Crystal, Space group, Method, Vibrational free energy F_vib at T = 50 K [meV atom⁻¹], Vibrational free energy F_vib at T = 100 K [meV atom⁻¹], Vibrational free energy F_vib at T = 200 K [meV atom⁻¹], Vibrational free energy F_vib at T = 298 K [meV atom⁻¹], Vibrational free energy F_vib at T = 600 K [meV atom⁻¹], Vibrational free energy F_vib at T = 1000 K [meV atom⁻¹]
Ca3FeRhO6, R-3c, r2SCAN+U, 60, 59, 50, 33, -56, -230